Simulation summary

Q: What does DD-r2SCAN give for the F_C–Sc_Si complex in 4H-SiC (P6_3mc, hexagonal) (in its lowest form at each charge) (remark: its two charges lie on unlike sites or axes; not checked against measurements)?
A: The charge-state transition level (0/+) referenced to the VBM is 1.80 eV, the pressure coefficient of the (+1/0) charge transition level with respect to the valence band edge is 9 meV/GPa and the d[EC − ε(+1/0)]/dP is -6 meV/GPa.

Task: estimate the harmonic transition-state theory on optB88-vdW//rev-vdW-DF2 result for the reaction MoCp(CO)2(NO)* → Mo(CO)2(NO)* + (Cp)* on Mo(110) precovered with 9.1 NH per nm² (1.75 nm² cell) (remark: the same calculation in rev-vdW-DF2 missed its lab check on clean surfaces' barriers; the layer has a lower arrangement that the search missed; the layer rearranges into a higher form than its reference, and a lower one may exist; a lower path may have been missed; DFT didn't follow the whole path; may be too fast, as any rise to the separated fragments isn't counted).
Answer: log10 of the forward rate constant in s⁻¹ at 200 °C -26.6, log10 of the forward rate constant in s⁻¹ at 300 °C -19.3, log10 of the forward rate constant in s⁻¹ at 400 °C -14.1 and log10 of the reactive sticking coefficient at 300 °C, neglecting site blocking by the layer 0.0

Q: What does LAK on r2SCAN geometries give for a Zn atom (bonded to 4 O; to 5 O without the defect; 2.99 Å from the defect) at an O vacancy holding one H (charge -1; as H on metal; the missing O was bonded to 2 In and 2 Zn; nearest metals Zn at 1.9 Å, In at 2.2 Å, In at 2.3 Å, Zn at 2.3 Å and Zn at 3.0 Å) in amorphous In-Ga-Zn-O (In:Ga:Zn = 3:1:1) (remark: such values missed their lab check; a learned potential made the glass; it may ionize in a larger cell; metals trap two of the electrons, and in HSE06 such forms are almost never as stable as charge +1)?
A: The ⁶⁷Zn NMR quadrupolar coupling parameter C_Q is -18.4 MHz.

Q: What does r2SCAN+rVV10 give for the etch step (*N)2(*NH)TiF + HCl(g) → (*N)2TiClF···*NH2 (HCl adding across the Ti-N back bond (to *NH); Ti in place of the reacting Si atom) on β-phase Si3N4 (0001) surface functionalized with NH2 at 6.0 groups/nm² and NH at 6.0 groups/nm² (1.50 nm² cell) (remark: charges from the smooth valence density)?
A: The total Bader charge of the atoms that came from the gas (after the step, with any gaseous product gone) is -0.23 e.

Task: estimate the rev-vdW-DF2 result for the reaction SiH3CH3* → SiH2CH3* + H* on Si-terminated CoSi2(111) precovered with 3.4 (EtCp) per nm² (1.49 nm² cell) (remark: the layer has a lower arrangement that the search missed; the barrier may be too high, as the path starts above the reactants' lowest state).
Answer: silicon-hydrogen distance in the activated complex (bond being broken) 1.69 Å, ν_imag of the transition state (magnitude, slab frozen) 527 cm^-1, net adsorbate charge at the transition state from Bader analysis -0.09 e and zero-point energy contribution to the forward activation barrier -0.08 eV

Task: estimate the r²SCAN result for the Ga_Zn–N_O complex in wurtzite ZnO (P6_3mc, hexagonal) (charge 0, Cs symmetry, local vibrational mode: the highest of 4, mainly a stretch of Ga-N) (remark: its lab check passed, but had no case like this).
Answer: harmonic wavenumber 732 cm^-1 and harmonic vibrational frequency with the defect's ¹⁴N replaced by ¹⁵N 710 cm^-1

Task: estimate the PBEsol ΔSCF on HSE06+D3(BJ) geometries result for an O atom (bonded to 4 Hf at 2.11 to 2.27 Å; 2.6 Å from the defect's centre; 5.0 Å into the amorphous HfO2 from the interface) at an O vacancy (charge 0; 6.4 Å into the amorphous HfO2 from the interface) in a stack of amorphous HfO2/monolayer WSe2 stack (remark: atoms' shifts narrowly missed their lab check; one small model of the interface).
Answer: O 1s CLS vs. mean BE inside defect-free a-HfO2 0.24 eV, oxygen 1s chemical shift excluding final-state screening, referred to the average photoemission line inside the amorphous HfO2 film without the defect 0.35 eV and final-state relaxation component of the oxygen 1s photoemission shift from the average line inside the amorphous HfO2 before the defect is introduced -0.11 eV

Task: estimate the r²SCAN result for a Ga atom (bonded to 5 O at 1.87 to 2.16 Å) in Ga2O3 in the amorphous state (defect-free, quenched sample 7) (remark: such values missed their lab check; a learned potential made the glass).
Answer: ⁷¹Ga quadrupole coupling C_Q (eQV_zz/h) -20.1 MHz and electric field gradient asymmetry parameter 0.21

Task: estimate the ωB97X-D3(BJ) result for the gas-phase reaction SiCl(CH3)3 + PH3 → CH3SiCl(CH3)PH2 + CH4.
Answer: new Si–P bond length in the first product 2.24 Å, MBO(Si–P) for the new bond in the first product 1.07, Hirshfeld charge q(Si) in the first product 0.32 e, new H–C bond length in the second product 1.10 Å and second-product Mayer bond order for the newly created H–C bond 1.00

Q: What does r2SCAN-D4//ωB97X-D3(BJ) give for the gas-phase protolysis Hf(N(CH3)2)4 + H2O2 → Hf(N(CH3)2)3(OOH) + HN(CH3)2 (remark: the same calculation in ωB97M-V missed its lab check on activation energies; part of the path wasn't followed, so the barrier may be higher)?
A: The activation enthalpy at 298 K relative to the separated reactants on the singlet surface is -67.3 kJ/mol.

Q: What does r2SCAN+rVV10//rev-vdW-DF2 give for [CH3][N]1[SiH]2[N]([CH3])[C]12[CH3] adsorbed on Ni/Si-terminated NiSi(010) (axes b < a < c) (remark: the same calculation in rev-vdW-DF2 missed its lab check on binding energies; a pose with a barely broken bond is lower; some starts fell apart, so it may be short-lived)?
A: The harmonic Gibbs free energy of adsorption at 10 Pa and 200 °C is -2.08 eV, the harmonic Gibbs free energy of adsorption at 10 Pa and 300 °C is -1.72 eV and the harmonic Gibbs free energy of adsorption at 10 Pa and 400 °C is -1.38 eV.

Task: estimate the r2SCAN on HSE06 geometries result for the point defect Bi_Si in quartz (SiO2) (P3_221, trigonal) (charge 0, spin 1/2, about C1 symmetry).
Answer: total spin population on the Bi atoms 0.22 electrons, total spin population on the O atoms 0.77 electrons and total spin population on the Si atoms 0.01 electrons

Task: estimate the PW6B95-D3(BJ)//ωB97X-D3(BJ) result for the gas-phase reaction Mo(N(CH3)2)4 + cyclo[NHSiH2NHSiH2] → Mo(NHSiH2NHSiH2N(CH3)2)(N(CH3)2)3 (second reactant: a molecular model of a silazane ring of two Si; surface modeled: silicon nitride) (remark: not checked against measurements; a structure keeps a stray imaginary mode; part of the path wasn't followed, so the barrier may be higher; one step's saddle wasn't found in DFT).
Answer: enthalpy of the singlet transition state for step 1 of 2 relative to the separated reactants at 298 K -6.8 kJ/mol

Task: estimate the HSE06 result for vanadium at the gallium position in GaAl3P4 (P-43m, cubic) (an ordered alloy).
Answer: nearest-neighbor V-P distance (charge state -1) 2.43 Å and displacement of V from the lattice site in charge state -1 0.10 Å

Task: estimate the HSE06 result for In on Hf's site near the interface of amorphous HfO2 on amorphous InGaZnO4 (2.1 Å into the amorphous HfO2 from interface 1, at a site bonded to 7 O) (remark: one site in one model).
Answer: spin-only total magnetic moment of the supercell, charge state +1 0.00 μ_B, shortest bond distance from the In atom, to a neighbouring O, charge state +1 2.083 Å and IAO charge on the indium atom (q = +1) 1.17 e

Q: What does harmonic transition-state theory on r2SCAN+rVV10//rev-vdW-DF2 give for the reaction iPr-amd* → CH3CH(CH3)NC(CH3)NC(CH3)CH3* + H* on Al-terminated Ni2Al3(10-11) (iPr-amd: N,N'-diisopropylacetamidinate) (remark: the same calculation in rev-vdW-DF2 missed its lab check on barriers)?
A: The log10 of the forward rate constant in s⁻¹ at 200 °C is 2.1, the log10 of the forward rate constant in s⁻¹ at 300 °C is 3.8, the log10 of the forward rate constant in s⁻¹ at 400 °C is 4.9 and the 300 °C reverse rate constant per site at unit coverages, log10(k/s⁻¹) is 1.8.

Q: What does LAK on r2SCAN geometries give for an H atom (neighbours Ga at 1.58 Å (which has 3 O), Ga at 1.99 Å (3 O); nearest O at 2.66 and 2.67 Å) at an O vacancy holding one H (charge 0; as H on metal; the missing O was bonded to 2 Ga and 1 Zn; nearest metals Ga at 1.7 Å, Ga at 1.9 Å, Zn at 2.6 Å, Ga at 3.0 Å and Ga at 3.2 Å) in amorphous In-Ga-Zn-O (In:Ga:Zn = 1:2:1) (remark: not checked against measurements; a learned potential made the glass; it may ionize in a larger cell; this form is never the stable one in HSE06)?
A: The Fermi contact term of the ¹H hyperfine interaction is 14.4 MHz, the ¹H hyperfine coupling tensor principal component (smallest in magnitude) is 4.2 MHz, the ¹H hyperfine coupling tensor principal component (intermediate in magnitude) is 4.4 MHz and the A_max(¹H) (hyperfine principal value of largest magnitude) is 34.6 MHz.

Task: estimate the transition-state theory on r2SCAN+rVV10 result for the reaction Me* → CH2* + H* (ligand's decomposition on a metal; following CH4 → Me* + H) on bare Al(111) (1.10 nm² cell).
Answer: decadic logarithm of the kinetic constant for passing over the barrier, k in s⁻¹, at 100 °C -10.6, decadic logarithm of the kinetic constant for passing over the barrier, k in s⁻¹, at 200 °C -5.8, decadic logarithm of the kinetic constant for passing over the barrier, k in s⁻¹, at 300 °C -2.7 and decadic logarithm of the kinetic constant for passing over the barrier, k in s⁻¹, at 400 °C -0.4

Q: What does r²SCAN give for a Si vacancy with added 2 H near the interface of SiO2 on the polar faces of 4H-SiC (0.7 Å into the 4H-SiC from interface 1, the Si face, (0001), of 4H-SiC against SiO2) (remark: one site in one model; a metastable level in HSE06; the passivant doesn't stay bonded at the defect; the defect moves or rebonds away from this site; includes a wider rearrangement of the stack; its depth differs with its charge; the same calculation in HSE06 missed its lab check)?
A: The E(+4/+3) − EV in terms of the 4H-SiC valence band edge is 0.09 eV and the E(+3/+2) − EV in terms of the 4H-SiC valence band edge is 0.70 eV.

Task: estimate the GGA-PBEsol result for Gd-doped polar orthorhombic Hf0.75Zr0.25O2 (Pca2₁) with Gd on 12.5% of cation sites and charge-compensating vacancies on 3.12% of O sites (stress-free, one quasi-random Hf21Zr7Gd4O62 cell, uniform polarization reversal through the tetragonal structure) (remark: the same calculation in r2SCAN+rVV10 missed its lab check; real films switch at far lower fields).
Answer: homogeneous-switching coercive field from the path's steepest slope, forward 7.9 MV/cm and intrinsic coercive field from the maximum slope of the switching path, backward 2.5 MV/cm

Task: estimate the r2SCAN+rVV10 result for the etch step *TiBr2 + *Br → TiBr3(g) (the Ti is an adatom, and takes Br from the terrace) on Ti(0001) with 3.4 Br per nm² on its terrace (1.19 nm² cell) (remark: not checked against measurements; a higher saddle may lie on the way; r2SCAN+rVV10's magnetism here may be an artefact; the open-shell product is less sure).
Answer: overall activation energy with desorption included, taken as the largest climb from any state to a later one 5.17 eV

Q: What does r2SCAN on r2SCAN+rVV10 geometries give for intact adsorbed HfCp2Me2 on amorphous Al2O3 with 7.2 OH groups/nm² (coverage 0.90 per nm²) (remark: one small patch, and a learned potential made the glass; the surface is metastable, as it has a lower form)?
A: The ΔVL on adsorption with respect to the adsorbate-free substrate is 0.07 eV.

Task: estimate the r²SCAN result for the C_O–W_Hf complex in monoclinic HfO2 (P2_1/c, monoclinic) (in its lowest form at each charge) (remark: not checked against measurements).
Answer: relaxation volume (charge state -1, electron reservoir at the VBM) 4.3 Å^3 and V_rel (q = -1, EF = CBM) 3.4 Å^3

Q: What does ωB97X-D3(BJ) give for the transition state of the gas-phase abstraction MoBr4 + SiCl3 → MoBr3 + SiBrCl3 (quartet path)?
A: The length of the Mo-Br bond being cleaved is 2.49 Å, the Mayer bond order of the breaking Mo–Br bond is 0.74, the Si-Br distance (forming bond) is 2.44 Å and the Si–Br Mayer bond order (forming bond) is 0.68.